Computed values

Formula & System & Functional & Remark & Quadrupole coupling eQVzz/h of ⁶¹Ni [MHz] \\
\hline
monoclinic hafnium oxide & $\mathrm{Ni_{i}}$ defect, charge +3, spin 1/2, about C1 symmetry, nucleus: Ni with 4 O at 1.83 Å and 2 Hf at 2.56 to 2.61 Å, part of the defect and with the most spin & r2SCAN on HSE06 geometries & not checked against measurements & 39.8 \\